First-principles data

formula, case, functional, remark, HOMO level of the slab's upper half relative to vacuum [eV], local LUMO energy in the slab's upper half (vacuum level as zero) [eV]
"HF-exposed a-HfO2 (initially 6.7 OH/nm²), HF uptake 5.0 nm⁻²", "periodic surface cell, 1.20 nm² in area", HSE06//r2SCAN+rVV10, "a rebuilt layer, which a real surface needn't reach; one patch of a glass that a learned potential made", -7.69, -1.43
"AlN(10-10), with one OH on each top Al and one H on each top N, after replacing 6.5 OH per nm² by Cl", "periodic surface cell, 0.93 nm² in area", HSE06//r2SCAN+rVV10, the starting surface has a lower form, -7.63, -2.59
"hydroxylated anatase TiO2 (001) slab, 4.7 terminal OH per nm², 3.1 OH per nm² replaced by Cl", "periodic surface cell, 1.28 nm² in area", r2SCAN+rVV10, -, -8.10, -5.81
"(0001) face of β-Si3N4, starting from 6.0 F nm⁻² and 6.0 NH nm⁻², following replacement of 0.7 N nm⁻² at a ratio of 3 F per N", "periodic surface cell, 1.50 nm² in area", HSE06//r2SCAN+rVV10, "a rebuilt layer, which a real surface needn't reach", -7.14, -1.08
rearranged F-containing amorphous SiO2 after replacement of 1.4 O/nm² with 2 F each, "periodic surface cell, 1.45 nm² in area", HSE06//r2SCAN+rVV10, one patch of a glass that a learned potential made, -10.26, -1.94
"H-adsorbed InP(110) (θ = 2.7 H/nm², initially adsorbate-free surface)", "periodic surface cell, 1.47 nm² in area", HSE06//r2SCAN+rVV10, r2SCAN+rVV10 missed its lab check on level shifts, -5.55, -3.67
"(111) surface of cubic bixbyite In2O3, initially clean, after substitution of 2 Br for each of 5.1 O atoms per nm²", "periodic surface cell, 1.78 nm² in area", r2SCAN+rVV10, "a rebuilt layer, which a real surface needn't reach", -7.59, -5.34
"hydroxylated wurtzite ZnO(0001) with 5.6 bridging OH per nm², in which 3.7 OH per nm² have been swapped for Br", "periodic surface cell, 1.08 nm² in area", HSE06//r2SCAN+rVV10, the polar slab has an unscreened field, -7.51, -4.50
F-terminated MgO(111) (initial bridging fluorine coverage 13.1 nm⁻²) with 3.3 O per nm² exchanged for 2 F each, "periodic surface cell, 0.92 nm² in area", HSE06//r2SCAN+rVV10, "a rebuilt layer, which a real surface needn't reach", -8.68, -1.90
initially bare amorphous Al2O3 surface after substitution of 2 Cl for each of 2.7 O atoms per nm², "periodic surface cell, 1.11 nm² in area", HSE06//r2SCAN+rVV10, "a rebuilt layer, which a real surface needn't reach; one patch of a glass that a learned potential made", -8.55, -3.35
"hydroxylated (0001) face of hexagonal-phase La2O3 in a rearranged configuration with OH, after exchanging 2.5 OH per square nanometer for fluorine", "periodic surface cell, 1.20 nm² in area", r2SCAN+rVV10, -, -4.59, -0.65
"hydroxylated monoclinic ZrO2(-111), with 4.5 bridging OH per nm², after replacing 1.5 OH per nm² by Br", 1.33 nm² cell, r2SCAN+rVV10, -, -6.86, -2.87